DFT results

According to PBE0-D3(BJ)//ωB97X-D3(BJ), the gas-phase dissociation Hf(OMe)3(SMe) → Hf(OMe)3 + SMe (remark: not checked against measurements) has a bond dissociation energy at 0 K of 3.78 eV. At the r2SCAN+rVV10 level, monoclinic Hf0.5Zr0.5O2, space group P21/c, doped with barium (6.25% of cation sites) and containing 3.12% compensating oxygen vacancies (clamped to the polar phase's (111) plane at -2% biaxial strain, in its own lowest orientation, one quasi-random Hf15Zr15Ba2O62 cell) shows a volume per cation of 34.84 Å3 and a (σxx + σyy)/2 with z along the plane normal, tensile positive of -2.8 GPa. According to r2SCAN+rVV10 on rescaled PBEsol geometries, the Mn impurity on the (110) surface of molybdenum [Im-3m, No. 229] (unreconstructed, with the step along [1-11], on the vicinal (5 4 -1) surface with terraces 11.5 Å wide, one Mn per 8.1 Å of step) (remark: not checked against measurements; a single point with large forces left, so relaxing it would change the energy; relaxed with another moment than this method's) has an E_terrace − E_step (total energies at the most stable site of each kind, positive if the step is preferred) of 0.20 eV, a change in step energy per unit length on moving Mn from the terrace to the step of -25 meV/Å, a log₁₀(θ_step/θ_terrace) for the most favorable step and terrace sites in the dilute Boltzmann limit at 25 °C of 3.4, a log₁₀(θ_step/θ_terrace) for the most favorable step and terrace sites in the dilute Boltzmann limit at 200 °C of 2.1 and a log₁₀(θ_step/θ_terrace) for the most favorable step and terrace sites in the dilute Boltzmann limit at 400 °C of 1.5. According to optB88-vdW//rev-vdW-DF2, the reaction CHCHC* → CHC* + CH* on Al-terminated γ-TiAl(110) (remark: not checked against measurements) has an energy of reaction with all species adsorbed separately of -0.51 eV.